DFT results

Pb2H2Cl4 (P21/c) | rMS-RPBEl | electron effective mass m*: 0.78 m_0
Al5P2As2Sb (C2) | TASK (remark: doubtful) | electron effective mass m*: 0.32 m_0
Ag3CuS2 (I41/a), biaxially strained by +0.8% in the (001) plane | PBEsol (remark: doubtful: the result may have an error that comes from the set-up or the analysis) | electron effective mass m*: 0.54 m_0
triple perovskite Ba3NiNb2O9, uniaxial strain ε = -0.75% along [11-20] | PBEsol (remark: doubtful) | electron effective mass m*: 1.01 m_0